First-principles data

Ag3Tl3TeSe5 (space group Cm) was studied in HSE06 (remark: doubtful: it includes the strain energy of another functional's geometry), where its alloy formation enthalpy from the R-3m parent compounds AgTlSe2 and AgTlTe2 equals 4.052 meV atom⁻¹.